Calculated properties

## monoclinic TiPt₈Zn₂ (C2/m, monoclinic)
r²SCAN results
volume-normalised absorption cross-section of a small spherical particle in water over 400–700 nm: 10 μm²/μm³
volume-normalised absorption cross-section of a small spherical particle in water over 700–1350 nm: 3.4 μm²/μm³

## tetragonal Ba₂TiO₃F (P4/nmm, tetragonal)
r²SCAN+U results
Ti-site Vzz: -7.69 ×10²¹ V/m²
(Vxx − Vyy)/Vzz at the Ti site: 0.55
magnitude of the Ti quadrupole coupling constant: 45.9 MHz
frequency of the uppermost Ti NQR line: 9.54 MHz
F-site Vzz: 0.65 ×10²¹ V/m²
(Vxx − Vyy)/Vzz at the F site: 0.28